{"formula": "gallium antimonide (GaSb)", "case": "silicon at the antimony position (Si_Sb), q = -1, point group Td", "xc": "PBEsol at r²SCAN's lattice", "Si–Ga separation averaged over 4 neighbours of the defect's silicon atom (64-site supercell, single-k-point sampling) [Å]": 2.432}